First-principles data

r²SCAN+rVV10//rev-vdW-DF2 run on CHOH adsorbed on Mo(110) precovered with 2.3 (Cp) per nm², 1.75 nm² cell (remark: the same calculation in rev-vdW-DF2 missed its lab check on clean surfaces; an adsorbed state may be short-lived; the clean surface's cell may differ in width) finished: ΔE_ads relative to the clean surface (positive = weaker adsorption) = -0.03 eV
RPBE//rev-vdW-DF2 run on (CH3)3CNH2(ads) on Ru(0001) with an initial EtCp coverage of 1.9 per nm², 1.59 nm² surface supercell (remark: the same calculation in rev-vdW-DF2 missed its lab check on clean surfaces; the clean surface's cell may differ in width) finished: ΔE_ads relative to the clean surface (positive = weaker adsorption) = 0.44 eV